Computed values

We ran r²SCAN on Y6CoRh (space group Pmn21) and found that its Y 4d PDOS per atom integrated over occupied states is 2.0, its occupied Y 4d band center relative to the Fermi level is -1.40 eV, its Co 3d PDOS per atom integrated over occupied states is 7.9, its occupied Co 3d band center relative to the Fermi level is -1.63 eV, its Rh 4d PDOS per atom integrated over occupied states is 8.4 and its occupied Rh 4d band center relative to the Fermi level is -2.70 eV.
We ran r²SCAN on Fe2RhPt (space group P4/mmm) and found that its Fe 3d PDOS per atom integrated over occupied states is 6.4, its occupied Fe 3d band center relative to the Fermi level is -3.80 eV, its Rh 4d PDOS per atom integrated over occupied states is 8.4, its occupied Rh 4d band center relative to the Fermi level is -2.90 eV, its Pt 5d PDOS per atom integrated over occupied states is 9.0 and its occupied Pt 5d band center relative to the Fermi level is -4.13 eV.
We ran r2SCAN+U on LaMn4Am3O12 (space group Pm, monoclinic) and found that its La 5d PDOS per atom integrated over occupied states is 1.2, its occupied La 5d band center relative to the Fermi level is -4.48 eV, its La 4f PDOS per atom integrated over occupied states is 0.2, its occupied La 4f band center relative to the Fermi level is -3.42 eV, its Mn 3d PDOS per atom integrated over occupied states is 4.9 and its occupied Mn 3d band center relative to the Fermi level is -4.44 eV.
When LaRh6GeAs3 (space group P-6m2) is calculated with r²SCAN, the As 4p PDOS per atom integrated over occupied states is 3.3 and the occupied As 4p band center relative to the Fermi level is -4.80 eV.
When Ca2TaPt4Ge3 (space group P-4m2, tetragonal) is calculated with r²SCAN, the Ta 5d PDOS per atom integrated over occupied states is 4.0, the occupied Ta 5d band center relative to the Fermi level is -3.05 eV, the Pt 5d PDOS per atom integrated over occupied states is 9.0, the occupied Pt 5d band center relative to the Fermi level is -4.20 eV, the Ge 4s PDOS per atom integrated over occupied states is 1.5 and the occupied Ge 4s band center relative to the Fermi level is -9.43 eV.
We ran r2SCAN+rVV10 on CaAgSn2Te4 (space group P2/m, monoclinic) and found that its Ag 4d PDOS per atom integrated over occupied states is 9.9, its occupied Ag 4d band center relative to the Fermi level is -4.09 eV, its Sn 5s PDOS per atom integrated over occupied states is 1.8, its occupied Sn 5s band center relative to the Fermi level is -6.16 eV, its Sn 5p PDOS per atom integrated over occupied states is 2.0 and its Te 5s PDOS per atom integrated over occupied states is 1.8.
When Ba3ZnSn3 (space group C2/m, monoclinic) is calculated with r²SCAN, the Ba 5p PDOS per atom integrated over occupied states is 6.0, the occupied Ba 5p band center relative to the Fermi level is -14.31 eV, the Zn 3d PDOS per atom integrated over occupied states is 10, the occupied Zn 3d band center relative to the Fermi level is -7.60 eV, the Sn 5s PDOS per atom integrated over occupied states is 1.7 and the occupied Sn 5s band center relative to the Fermi level is -7.27 eV.
We ran r2SCAN+rVV10 on Ca(NH3BH3)2(BH4)2 (space group Aea2) and found that its B 2p PDOS per atom integrated over occupied states is 2.6, its occupied B 2p band centre relative to the VBM is -1.21 eV, its N 2p PDOS per atom integrated over occupied states is 4.2, its occupied N 2p band centre relative to the VBM is -5.82 eV, its H 1s PDOS per atom integrated over occupied states is 0.9 and its occupied H 1s band centre relative to the VBM is -2.91 eV.
When BaMoF5 (space group C2/c, monoclinic) is calculated with r2SCAN+U, the Ba 5p PDOS per atom integrated over occupied states is 5.9, the occupied Ba 5p band centre relative to the VBM is -11.21 eV, the Mo 4d PDOS per atom integrated over occupied states is 3.8, the occupied Mo 4d band centre relative to the VBM is -2.53 eV, the F 2p PDOS per atom integrated over occupied states is 5.7 and the occupied F 2p band centre relative to the VBM is -4.26 eV.
We ran r²SCAN on BaPdH4 (space group Cmcm, orthorhombic) and found that its Ba 5p PDOS per atom integrated over occupied states is 6.0, its occupied Ba 5p band center relative to the Fermi level is -13.20 eV, its Pd 4d PDOS per atom integrated over occupied states is 9.2, its occupied Pd 4d band center relative to the Fermi level is -3.71 eV, its H 1s PDOS per atom integrated over occupied states is 1.3 and its occupied H 1s band center relative to the Fermi level is -4.38 eV.
We ran r2SCAN+rVV10 on NiAuBi3 (space group P21/m) and found that its Bi 6p PDOS per atom integrated over occupied states is 3.2 and its occupied Bi 6p band center relative to the Fermi level is -3.33 eV.
We ran r²SCAN on BaCaOsO6 (space group P312, trigonal) and found that its Ba 5p PDOS per atom integrated over occupied states is 5.9, its occupied Ba 5p band centre relative to the VBM is -10.32 eV, its Os 5d PDOS per atom integrated over occupied states is 4.6, its occupied Os 5d band centre relative to the VBM is -5.34 eV, its O 2p PDOS per atom integrated over occupied states is 4.9 and its occupied O 2p band centre relative to the VBM is -1.89 eV.
We ran r²SCAN on Ba2PbCeO6 (space group P21/c) and found that its Ce 5d PDOS per atom integrated over occupied states is 1.6, its occupied Ce 5d band centre relative to the VBM is -2.28 eV, its Ce 4f PDOS per atom integrated over occupied states is 0.9, its occupied Ce 4f band centre relative to the VBM is -1.04 eV, its O 2p PDOS per atom integrated over occupied states is 5.0 and its occupied O 2p band centre relative to the VBM is -1.42 eV.
We ran r2SCAN+U on Ce2Ge3O9 (space group P-1, triclinic) and found that its Ce 5d PDOS per atom integrated over occupied states is 1.1, its occupied Ce 5d band centre relative to the VBM is -5.10 eV, its Ce 4f PDOS per atom integrated over occupied states is 1.2, its occupied Ce 4f band centre relative to the VBM is -0.46 eV, its Ge 4s PDOS per atom integrated over occupied states is 0.6 and its occupied Ge 4s band centre relative to the VBM is -9.92 eV.
We ran r²SCAN on NaCd4P3 (space group R-3m, rhombohedral) and found that its Cd 4d PDOS per atom integrated over occupied states is 10, its occupied Cd 4d band centre relative to the VBM is -8.90 eV, its P 3p PDOS per atom integrated over occupied states is 4.7 and its occupied P 3p band centre relative to the VBM is -2.45 eV.
When C3H10CdCl2O2S (space group Pna21, orthorhombic) is calculated with r2SCAN+rVV10, the Cd 4d PDOS per atom integrated over occupied states is 10, the occupied Cd 4d band centre relative to the VBM is -6.37 eV, the H 1s PDOS per atom integrated over occupied states is 0.6, the occupied H 1s band centre relative to the VBM is -5.08 eV, the C 2p PDOS per atom integrated over occupied states is 3.2 and the occupied C 2p band centre relative to the VBM is -4.60 eV.
When La3CoTe (space group Pnma) is calculated with r2SCAN+rVV10, the Te 5s PDOS per atom integrated over occupied states is 1.6, the occupied Te 5s band center relative to the Fermi level is -12.23 eV, the Te 5p PDOS per atom integrated over occupied states is 4.4 and the occupied Te 5p band center relative to the Fermi level is -4.08 eV.
We ran r2SCAN+U on Eu2Cu(SO4)2(TeO3)2 (space group P-1, triclinic) and found that its O 2p PDOS per atom integrated over occupied states is 4.9 and its occupied O 2p band centre relative to the VBM is -2.95 eV.
When Mg2Rh2IrZn5 (space group P4/mbm, tetragonal) is calculated with r²SCAN, the Rh 4d PDOS per atom integrated over occupied states is 9.0, the occupied Rh 4d band center relative to the Fermi level is -2.44 eV, the Ir 5d PDOS per atom integrated over occupied states is 8.6, the occupied Ir 5d band center relative to the Fermi level is -2.36 eV, the Zn 3d PDOS per atom integrated over occupied states is 10 and the occupied Zn 3d band center relative to the Fermi level is -7.47 eV.
When Ba2ScSbO6 (space group Fm-3m) is calculated with r²SCAN, the Ba 5p PDOS per atom integrated over occupied states is 5.9, the occupied Ba 5p band centre relative to the VBM is -10.25 eV, the Sc 3d PDOS per atom integrated over occupied states is 1.3, the occupied Sc 3d band centre relative to the VBM is -2.50 eV, the Sb 5s PDOS per atom integrated over occupied states is 0.7 and the occupied Sb 5s band centre relative to the VBM is -7.52 eV.
When Ba4RhO (space group P2/m) is calculated with r2SCAN+rVV10, the Ba 5p PDOS per atom integrated over occupied states is 5.9, the occupied Ba 5p band center relative to the Fermi level is -14.12 eV, the Rh 4d PDOS per atom integrated over occupied states is 9.0, the occupied Rh 4d band center relative to the Fermi level is -2.09 eV, the O 2p PDOS per atom integrated over occupied states is 5.3 and the occupied O 2p band center relative to the Fermi level is -3.82 eV.
When BaPtAgBi2 (space group P4/nmm, tetragonal) is calculated with r2SCAN+rVV10, the Bi 6s PDOS per atom integrated over occupied states is 1.8, the occupied Bi 6s band center relative to the Fermi level is -11.12 eV, the Bi 6p PDOS per atom integrated over occupied states is 3.8 and the occupied Bi 6p band center relative to the Fermi level is -2.96 eV.
We ran r²SCAN on Sr2YBiO6 (space group C2/m) and found that its O 2p PDOS per atom integrated over occupied states is 5.1 and its occupied O 2p band centre relative to the VBM is -1.33 eV.
When Nb4GaSnC2 (space group P-6m2) is calculated with r²SCAN, the Sn 5s PDOS per atom integrated over occupied states is 1.3, the occupied Sn 5s band center relative to the Fermi level is -8.12 eV, the Sn 5p PDOS per atom integrated over occupied states is 2.7, the occupied Sn 5p band center relative to the Fermi level is -3.89 eV, the C 2p PDOS per atom integrated over occupied states is 3.1 and the occupied C 2p band center relative to the Fermi level is -4.73 eV.
We ran r²SCAN on Sc2Cu3Si (space group P63/mmc) and found that its Sc 3d PDOS per atom integrated over occupied states is 2.0, its occupied Sc 3d band center relative to the Fermi level is -2.18 eV, its Cu 3d PDOS per atom integrated over occupied states is 9.7, its occupied Cu 3d band center relative to the Fermi level is -3.63 eV, its Si 3p PDOS per atom integrated over occupied states is 3.6 and its occupied Si 3p band center relative to the Fermi level is -3.65 eV.
When Zr4ZnSnC2 (space group P-6m2, hexagonal) is calculated with r²SCAN, the Sn 5p PDOS per atom integrated over occupied states is 2.8, the occupied Sn 5p band center relative to the Fermi level is -2.89 eV, the C 2p PDOS per atom integrated over occupied states is 3.3 and the occupied C 2p band center relative to the Fermi level is -3.16 eV.
We ran r²SCAN on CoSnSb (space group Pmn21) and found that its Co 3d PDOS per atom integrated over occupied states is 8.0, its occupied Co 3d band center relative to the Fermi level is -1.59 eV, its Sn 5s PDOS per atom integrated over occupied states is 1.6, its occupied Sn 5s band center relative to the Fermi level is -6.89 eV, its Sn 5p PDOS per atom integrated over occupied states is 2.6 and its occupied Sn 5p band center relative to the Fermi level is -2.97 eV.
We ran r2SCAN+rVV10 on Hg2CdTe3 (space group Cc, monoclinic) and found that its Te 5p PDOS per atom integrated over occupied states is 4.9 and its occupied Te 5p band centre relative to the VBM is -2.31 eV.
When V6MnGa (space group Pm-3, cubic) is calculated with r²SCAN, the V 3d PDOS per atom integrated over occupied states is 4.0, the occupied V 3d band center relative to the Fermi level is -1.64 eV, the Mn 3d PDOS per atom integrated over occupied states is 5.7, the occupied Mn 3d band center relative to the Fermi level is -2.52 eV, the Ga 4s PDOS per atom integrated over occupied states is 1.2 and the occupied Ga 4s band center relative to the Fermi level is -7.47 eV.
When Cs3Mg2H7 (space group I4/mmm) is calculated with r²SCAN, the Cs 5p PDOS per atom integrated over occupied states is 6.0, the occupied Cs 5p band centre relative to the VBM is -7.62 eV, the H 1s PDOS per atom integrated over occupied states is 1.6 and the occupied H 1s band centre relative to the VBM is -1.23 eV.
When RbUSbO6 (space group Imma, orthorhombic) is calculated with r²SCAN, the Sb 5s PDOS per atom integrated over occupied states is 0.7, the occupied Sb 5s band centre relative to the VBM is -8.01 eV, the Sb 5p PDOS per atom integrated over occupied states is 1.0, the occupied Sb 5p band centre relative to the VBM is -4.63 eV, the O 2p PDOS per atom integrated over occupied states is 4.8 and the occupied O 2p band centre relative to the VBM is -2.26 eV.
When UCrB4 (space group Pbam, orthorhombic) is calculated with r²SCAN, the B 2p PDOS per atom integrated over occupied states is 2.3 and the occupied B 2p band center relative to the Fermi level is -4.56 eV.